Simulation summary

LAK gives Sn at the Se position in Ag3NO3Se (R3c) (site fraction 1/4) (remark: doubtful: it includes the strain energy of another functional's geometry) a substitution energy E_sub of 0.22 eV. MS0 predicts that a neutral vanadium vacancy (next to 4 Ru and 4 V) in V3Ru intermetallic (Fm-3m) (32-atom supercell, Ru-rich conditions) (remark: doubtful: it includes the strain energy of another functional's geometry) has a formation energy of 3.15 eV. N12-SX gives the (110) surface of mercury zinc selenide HgZnSe2 (I-42d) (4.2 Å slab) a computed minimum direct energy gap of 2.530 eV. PBEsol predicts that Sc4ZrCu5 intermetallic (P4/mmm) has a lowest zone-center optical phonon frequency (negative if imaginary) of 58.68 1/cm. r2SCAN+D3(BJ) predicts that Sn at the Sb position in ScSr2SbO6 (C2/m) (site fraction 1/4) has a substitution energy E_sub of 2.01 eV. r2SCAN gives the zirconium aluminum nitride Zr4AlN3 (P6_3/mmc) an electronic DOS in a window of about ±0.4 eV centered on the Fermi energy of 0.259 states/eV per atom. r2SCAN gives MnFe4 intermetallic (R-3m) (remark: doubtful) a volume of 12.4 Å3/atom. PBEsol predicts that Ta2NbW9 (Immm) has an electronic DOS in a window of about ±0.4 eV centered on the Fermi energy of 0.410 states/eV per atom, an isotropic shear modulus μ (Hill approximation) of 130.6 GPa, an aggregate Young's modulus Y (VRH) of 340.9 GPa, a maximum zone-centre vibrational frequency of the computational cell of 253.6 1/cm, a Hill-averaged Poisson ratio of 0.305 and a polycrystalline longitudinal sound velocity of 5.065 km s⁻¹.